Computed values

Calculations on KAgF2 (P6_3/mmc) (under biaxial strain of -3% in the (11-20) plane) with vdW-DF-cx yield an elastic strain energy of 5.388 meV/atom and a mean in-plane stress (negative in compression) of -1.737 GPa. Calculations on D022 TaNi3 (I4/mmm) (-1.2% biaxial strain in the (100) plane) with EAM (force field) yield an elastic strain energy of 2.626 meV/atom and a mean in-plane stress (negative in compression) of -3.027 GPa. With r2SCAN meta-GGA, we obtain for zinc-blende ZnSe (F-43m) (+4.5% uniaxial strain along [110]) an elastic strain energy of 10.67 meV/atom and a σ (uniaxial, tension positive) of 3.388 GPa. With DFT (PBEsol), we obtain for ZnO (P63mc) (+0.5% biaxial strain in the (11-20) plane) an elastic strain energy of 0.345 meV/atom and a mean in-plane stress (negative in compression) of 0.936 GPa. Calculations on Ta5Ru (C2/m) (uniaxial strain ∥ [010]: -1.5%) with PET-OMat-S (machine-learned potential) yield an elastic strain energy of 2.168 meV/atom and a σ (uniaxial, tension positive) of -2.677 GPa. With SevenNet-0 (machine-learned potential), we obtain for InSn (P4/mmm) (uniaxial strain ∥ [100]: +1%) an elastic strain energy of 0.094 meV/atom and a σ (uniaxial, tension positive) of 0.101 GPa. Calculations on Zn2SSe (P-4m2) (+2.4% biaxial strain in the (001) plane, other dimensions held) with DFT-LDA yield an elastic strain energy of 11.66 meV/atom and a mean in-plane stress (negative in compression) of 3.753 GPa. Calculations on SnS2 (Fd-3m) (+1.8% [001]/[110] shear strain) with MACE-MPA-0 (machine-learned potential) yield an elastic strain energy of 0.816 meV/atom and a shear stress τ of 0.610 GPa. With PBEsol+U, we obtain for Cu2O (Pn-3m) (under biaxial strain of +1% in the (110) plane) an elastic strain energy of 0.258 meV/atom and a mean in-plane stress (negative in compression) of 0.361 GPa. With r2SCAN meta-GGA, we obtain for orthorhombic ZnGeN2 (Pna21) (+2% uniaxial strain along [100], other dimensions held) an elastic strain energy of 4.638 meV/atom and a σ (uniaxial, tension positive) of 6.468 GPa. Calculations on GeSiO4 (Cmmm) ((001)-plane biaxial strain: -3%, cell clamped out of plane) with DFT (PBEsol) yield an elastic strain energy of 30.20 meV/atom and a mean in-plane stress (negative in compression) of -20.18 GPa. With r2SCAN-L, we obtain for SrCaO4 (C2) (under biaxial strain of -3% in the (001) plane) an elastic strain energy of 13.24 meV/atom and a mean in-plane stress (negative in compression) of -4.831 GPa. With r2SCAN+SOC, we obtain for In3Al2PSb4 (R3m) (under biaxial strain of +2% in the (0001) plane) an elastic strain energy of 8.102 meV/atom and a mean in-plane stress (negative in compression) of 2.037 GPa. With DFT (PBEsol), we obtain for CsPSSe2 (Immm) (uniaxial strain ∥ [100]: +0.8%) an elastic strain energy of 0.168 meV/atom and a σ (uniaxial, tension positive) of 0.210 GPa. Calculations on LiTlCl2 (Cmcm) (under biaxial strain of -3% in the (010) plane) with DFT (PBEsol) yield an elastic strain energy of 3.854 meV/atom and a mean in-plane stress (negative in compression) of -0.858 GPa. Calculations on TlGaSSe (C2/m) (-1.5% uniaxial strain along [100]) with r2SCAN+rVV10 yield an elastic strain energy of 0.779 meV/atom and a σ (uniaxial, tension positive) of -0.651 GPa. Calculations on Sc3Se2S2 (C2/m) ((001)-plane biaxial strain: +3%, cell clamped out of plane) with MACE-MPA-0 (machine-learned potential) yield an elastic strain energy of 16.17 meV/atom and a mean in-plane stress (negative in compression) of 3.705 GPa. With DFT (PBEsol), we obtain for rock-salt CaTe (Fm-3m) (+3% biaxial strain in the (110) plane) an elastic strain energy of 13.24 meV/atom and a mean in-plane stress (negative in compression) of 2.188 GPa. Calculations on Sn2Ge2SSe3 (R3m) (uniaxial strain ∥ [11-20]: +1.5%) with r2SCAN meta-GGA yield an elastic strain energy of 0.845 meV/atom and a σ (uniaxial, tension positive) of 0.716 GPa. With DFT-LDA, we obtain for CsRbCd2P2 (P4mm) (under biaxial strain of -1.6% in the (001) plane) an elastic strain energy of 3.243 meV/atom and a mean in-plane stress (negative in compression) of -1.195 GPa. Calculations on TiPt2S3Se3 (Cm) (under biaxial strain of -2.25% in the (001) plane) with r2SCAN+D3(BJ) yield an elastic strain energy of 11.38 meV/atom and a mean in-plane stress (negative in compression) of -4.046 GPa. Calculations on LiIn2SbTe2 (I-4m2) (under biaxial strain of -1.5% in the (110) plane) with PBEsol+D3(BJ) yield an elastic strain energy of 2.050 meV/atom and a mean in-plane stress (negative in compression) of -0.611 GPa. Calculations on Sn3Ge4C (P3m1) (ε = +2% along [0001], all other strain components zero) with DFT (PBEsol) yield an elastic strain energy of 4.382 meV/atom and a σ (uniaxial, tension positive) of 2.780 GPa. Calculations on Sc3GaN4 (Pmmm) (under biaxial strain of +1.6% in the (010) plane) with DFT (PBEsol) yield an elastic strain energy of 6.752 meV/atom and a mean in-plane stress (negative in compression) of 6.296 GPa.